(101)-oriented alpha-cristobalite SiO₂ with a silanol number of 4.9 OH/nm2 (all single silanols), reaction O-AlMe(OiPr)* + NH2 → O-AlMe(OCMe2)* + NH3 (hydrogen abstraction by a radical; following O-H* + AlMe2(OiPr) → O-AlMe(OiPr)* + CH4; the grafted Al is bonded to one O and one OH of the surface), 1.63 nm² surface cell; rev-vdW-DF2//r²SCAN+rVV10 (remark: not checked against measurements; depends by tenths of an eV on whether the radical is hydrogen-bonded; depends on whether the radical takes a hydrogen bond; other bonds change too; the saddle may be that of another motion); reverse activation energy relative to the adsorbed products 1.11 eV; overall activation energy (maximum energy increase from any state to any later state, including desorption) 1.12 eV